Calculated properties

We ran DFT-HSE06 on Mo on the Ti site in rutile titania in P4$_{2}$/mnm, tetragonal (q = 0, S = 1, near-C2h point group) and found that its net spin on all the Mo atoms is 1.51 electrons, its net spin on all the O atoms is 0.27 electrons and its net spin on all the Ti atoms is 0.22 electrons.